W [Im$\bar{3}$m], sheared along [11$\bar{1}$] on (123), cell otherwise free to relax
functional: r²SCAN
d(W–W) (most elongated W–W bond, shear strain γ = 0%): 2.743 angstrom
d(W–W) (most elongated W–W bond, shear strain γ = 1.4%): 2.756 angstrom
d(W–W) (most elongated W–W bond, shear strain γ = 3.5%): 2.779 angstrom
d(W–W) (most elongated W–W bond, shear strain γ = 7%): 2.822 angstrom
d(W–W) (most elongated W–W bond, shear strain γ = 10.5%): 2.873 angstrom
d(W–W) (most elongated W–W bond, shear strain γ = 14%): 2.928 angstrom